Calculated properties

Within RPBE//r2SCAN+rVV10, H2 adsorbed on a full inhibitor layer of methoxytrimethylsilane (bound by SiMe3(OMe) → SiC4H11O* + ½ H2; 2.6 per nm²) on bare Mo(110) (1.54 nm² cell) (remark: r2SCAN+rVV10 missed its lab check on layers' densities and losses; the adsorbed molecule has a nearly broken bond) is found to have a molecular adsorption energy (negative if bound) of -0.09 eV.
Within r2SCAN+rVV10, the reaction O-H* + HfI4 → O-HfI3* + HI at a full inhibitor layer of (dimethylamino)trimethylsilane (bound by SiMe3(NMe2) + H* → SiC3H9* + C2H7N; 2.5 per nm²) on amorphous HfO₂ surface with an OH density of 6.7 nm⁻² (1.19 nm² cell) (remark: one patch of a glass that a learned potential made) is found to have a Bader charge of the reacting O atom at the transition state of -1.22 e, a Bader charge of the reacting H atom at the transition state of 0.33 e, a Bader charge of the reacting Hf atom at the transition state of 2.32 e and a Bader charge of the reacting I atom at the transition state of -0.38 e.
Within rev-vdW-DF2//r2SCAN+rVV10, the reaction O-Ta(NMe2)4* + H → O-Ta(NMe2)3* + HNMe2 (ligand's removal by a hydrogen atom; following O-H* + Ta(NMe2)5 → O-Ta(NMe2)4* + HNMe2; the grafted Ta is bonded to one O of the surface) on hydroxylated (101) surface of α-cristobalite SiO₂, 4.9 OH nm⁻², all single silanols (1.63 nm² cell) (remark: not checked against measurements; an electron probably moves on adsorption; the surface has already gained unpaired spins) is found to have an adsorption energy before reaction (negative if bound) of -0.86 eV.
one Mo atom on free-standing monolayer h-BN with a single B vacancy, at 2% biaxial tension was studied in HSE06+rVV10 on r2SCAN+rVV10 geometries (remark: not checked against measurements; leaving the opening costs more), where its barrier to pass through the sheet from where it lands equals 1.67 eV.
the decomposition step of surface-bound cyclic CCCH(O)CHCH to cyclic CCCCH(O)CH plus adsorbed H on Ru(101̄5) was studied in harmonic transition-state theory on rev-vdW-DF2 (remark: this method missed its lab check on barriers), where its log10 of the forward rate constant in s⁻¹ (200 °C) equals 6.8, its log10 of the forward rate constant in s⁻¹ (300 °C) equals 7.9, its log10 of the forward rate constant in s⁻¹ (400 °C) equals 8.8 and its log10 of the backward rate constant in s⁻¹ (300 °C, per site at unit coverages) equals 7.0.
Within LDA, SrTiO₃ crystallized in a perovskite lattice ((001) film clamped to the lattice of BaSnO3, space group Ima2, pseudocubic axes a ≤ b) (remark: not checked against measurements) is found to have a lattice constant a of 4.085 Å, a lattice constant b of 4.085 Å, a lattice constant c of 3.692 Å, a volume per formula unit of 61.60 Å³ and a mean bond angle at the anions that join octahedra of 162.6 degrees.
Within r2SCAN+rVV10, Ti_5 cluster on the clean TiC(100) surface (unreacted with the surface) (remark: this method missed its lab check; rests on an intact structure that is metastable against reacting with the surface) is found to have an energy of the heaped or upright form less the flat-lying form of 0.70 eV.
Within HSE06 on r2SCAN geometries, an In atom (bonded to 5 O; 3.96 Å from the defect) at interstitial H (charge +1; as a hydroxyl; nearest metals In at 2.3 Å, Zn at 2.5 Å, In at 2.6 Å, In at 2.6 Å and In at 2.9 Å) in amorphous InZnO_x (In/Zn = 1/1) (remark: such values missed their lab check, which had only other elements; a learned potential made the glass) is found to have a quadrupole coupling C_Q of ¹¹⁵In of 185 MHz.
A surface Zr atom (bonded to 6 O, and to O of the adsorbate; 1.8 Å below the adsorbate-free surface's top heavy atom) beside reacted acetylacetone (enol) (split into C5H7O2 (on Zr) and H (on O)) on hydroxylated monoclinic ZrO2(-111), with 4.5 bridging OH per nm² (coverage 0.75 per nm²) was studied in HSE06 ΔSCF on r2SCAN+rVV10 geometries (remark: its lab check passed, but had no case like this; its calibration, in a metal, may not carry over; other products may be lower; less sure for a transition metal in a compound), where its core-level Zr 3d5/2 binding energy (from the vacuum level of the adsorbate-free surface, calibrated to one measured line) equals 186.26 eV.
Within rev-vdW-DF2, SiH₂OC(CH₃)(CHC(CH₃)(O)) adsorbate on the Ni/Si-terminated (111) surface of NiSi (remark: this method missed its lab check) is found to have a formation energy (against CH4(g), H2O(g), SiH4(g) and H2(g)) of 2.43 eV.
Within ωB97X-D3(BJ), gaseous MoOCl(OiPr)⁻ (doublet, anion of: chloro(isopropoxo)oxomolybdenum) is found to have a Hirshfeld charge on the Mo atom of 0.28 e, a Hirshfeld charge on the lone O on the central Mo of -0.46 e, a Hirshfeld charge on the Cl atom of -0.41 e, a Hirshfeld charge on the isopropoxo ligand of -0.40 e, a Hirshfeld spin population on the Mo atom of 0.91 and a Hirshfeld spin population on the lone O on the central Mo of -0.03.
Within r²SCAN, a gallium substitutional on hafnium in HfO₄Zr [Pc] (an ordered alloy, in its lowest form at each charge) (remark: not checked against measurements) is found to have a relaxation volume (charge -1, Fermi level at the valence band top) of -0.2 Å³, a relaxation volume (charge -1, Fermi level at the conduction band bottom) of -2.2 Å³, a slope of the formation energy with tensile biaxial strain in the (001) plane (charge -1, Fermi level at the valence band top) of 6 meV/% and a slope of the formation energy with tensile strain under uniaxial stress along [100] (charge -1, Fermi level at the valence band top) of -2 meV/%.
An O atom (neighbours Zn at 1.91 Å (which has 4 O), Zn at 1.92 Å (4 O), Zn at 2.01 Å (4 O), Zn at 2.02 Å (5 O); 2.46 Å from the defect) at interstitial H (charge 0; as H on metal; nearest metals Zn at 1.8 Å, In at 2.0 Å, Zn at 3.1 Å, In at 3.1 Å and Zn at 3.1 Å) in amorphous mixed oxide of indium, gallium and zinc in the atomic proportions 4:2:3 was studied in LAK on r2SCAN geometries (remark: a learned potential made the glass; the structure isn't a minimum in HSE06; this form is never the stable one in HSE06), where its net s spin on the atom (in its PAW sphere) equals 0.003 electrons and its net p spin on the atom (in its PAW sphere) equals 0.081 electrons.
the gas-phase ion-pair formation e⁻ + IrCp(NCMe) → Ir(NCMe)⁺ + Cp⁻ + e⁻ (NCMe: acetonitrile) was studied in ωB97M-V//ωB97X-D3(BJ) (remark: not checked against measurements; far from the other functionals), where its thermochemical threshold energy at 0 K equals 8.36 eV.
The reaction PH3(g) → PH2* + H* (dissociative adsorption) at the two atoms of the upper terrace's last dimer (bare Si and bare Si) on H-covered Si(001)-(2×1) with rebonded SB step edges, apart from the reacting sites (4.73 nm² cell) was studied in HSE06-D3(BJ)//r2SCAN+rVV10 with a ωB97M-V cluster correction (remark: r2SCAN+rVV10 missed its lab check on barriers), where its activation barrier (from the adsorbed state) equals 0.78 eV, its transition-state energy (relative to the separated reactants) equals -0.16 eV and its reverse barrier equals 2.29 eV.
Within ωB97M-V//ωB97X-D3(BJ), the reaction V(OH)₂(g) + e⁻ → V(OH)(g) + OH⁻(g) (remark: not checked against measurements) is found to have a thermochemical threshold energy at 0 K of 3.43 eV.